According to detailed balance with unit sticking on optB88-vdW//rev-vdW-DF2, CH3NH2 adsorbed on CoAl(110) exposing both Al and Co atoms (remark: the same calculation in rev-vdW-DF2 missed its lab check on binding energies) has a log10 of the desorption rate constant in s⁻¹ (200 °C) of 6.1, a log10 of the desorption rate constant in s⁻¹ (300 °C) of 7.9 and a log10 of the desorption rate constant in s⁻¹ (400 °C) of 9.2.
At the detailed balance with unit sticking on optB88-vdW//rev-vdW-DF2 level, I2(ads) on Si-terminated WSi2(112), tetragonal phase (remark: the same calculation in rev-vdW-DF2 missed its lab check on binding energies; some starts fell apart, so it may be short-lived) shows a log10 of the desorption rate constant in s⁻¹ (200 °C) of 2.5, a log10 of the desorption rate constant in s⁻¹ (300 °C) of 4.7 and a log10 of the desorption rate constant in s⁻¹ (400 °C) of 6.2.
According to detailed balance with unit sticking on rev-vdW-DF2, SiBr2(CH3)2 adsorbed on the Mo (110) facet (remark: this method missed its lab check on binding energies) has a log10 of the desorption rate constant in s⁻¹ (200 °C) of 7.1, a log10 of the desorption rate constant in s⁻¹ (300 °C) of 8.7 and a log10 of the desorption rate constant in s⁻¹ (400 °C) of 9.7.
According to detailed balance with unit sticking on r2SCAN+rVV10//rev-vdW-DF2, CH2CNH adsorbed on the Cu (111) facet (remark: the same calculation in rev-vdW-DF2 missed its lab check on binding energies) has a log10 of the desorption rate constant in s⁻¹ (200 °C) of 5.9, a log10 of the desorption rate constant in s⁻¹ (300 °C) of 8.0 and a log10 of the desorption rate constant in s⁻¹ (400 °C) of 9.4.
According to detailed balance with unit sticking on rev-vdW-DF2, cyclo[CH2CH2CH2CH2CH2]/C54-TiSi2(111), Si-terminated (remark: this method missed its lab check on binding energies) has a log10 of the desorption rate constant in s⁻¹ (200 °C) of 11.9, a log10 of the desorption rate constant in s⁻¹ (300 °C) of 12.4 and a log10 of the desorption rate constant in s⁻¹ (400 °C) of 12.8.
At the detailed balance with unit sticking on rev-vdW-DF2 level, SiBrCl3 adsorbed on the Si-terminated HfSi(210) surface (b < c < a) (remark: this method missed its lab check on binding energies) shows a log10 of the desorption rate constant in s⁻¹ (200 °C) of 9.2, a log10 of the desorption rate constant in s⁻¹ (300 °C) of 10.4 and a log10 of the desorption rate constant in s⁻¹ (400 °C) of 11.2.
According to detailed balance with unit sticking on optB88-vdW//rev-vdW-DF2, CH3CH2CH3 adsorbed on TiN(100) exposing both N and Ti atoms (remark: the same calculation in rev-vdW-DF2 missed its lab check on binding energies) has a log10 of the desorption rate constant in s⁻¹ (200 °C) of 11.1, a log10 of the desorption rate constant in s⁻¹ (300 °C) of 11.7 and a log10 of the desorption rate constant in s⁻¹ (400 °C) of 12.2.
According to detailed balance with unit sticking on r2SCAN+rVV10//rev-vdW-DF2, AlCl adsorbed on Ni(111) (remark: the same calculation in rev-vdW-DF2 missed its lab check on binding energies) has a log10 of the desorption rate constant in s⁻¹ (200 °C) of -18.7, a log10 of the desorption rate constant in s⁻¹ (300 °C) of -12.7 and a log10 of the desorption rate constant in s⁻¹ (400 °C) of -8.6.